Calculated properties

PZT 50/50 (Pb2ZrTiO6) (space group R3m, rhombohedral), substitutional nickel on the titanium site by r2SCAN with HSE06 band edges (remark: a charge may not be stable; the carriers may be the host's own; this method missed its lab check) => lowest stable charge -4 e
InAlP2 (space group P-4m2, tetragonal), boron interstitial by hybrid DFT (HSE06) (remark: a charge may not be stable; a lower state may be missing; this method missed its lab check) => lowest stable charge -2 e
GaAlSb2 (space group P-4m2), Cu on Al's site, an ordered alloy by r2SCAN+rVV10 with HSE06 band edges (remark: this method missed its lab check) => lowest stable charge -2 e
alpha-quartz silica, substitutional scandium on the silicon site by DD-RSH-CAM (remark: this method missed its lab check) => lowest stable charge -1 e